Simulation summary

| compound | case | method | remark | segregation energy of the defect from the Al₂O₃ lattice interior (negative = trapped at the boundary) [eV] |
|---|---|---|---|---|
| diffusion of the O self-interstitial along the (10-14) twin boundary in corundum Al2O3 | with charge 0 | hybrid DFT (HSE06) | the same calculation in r2SCAN missed its lab check | -2.12 |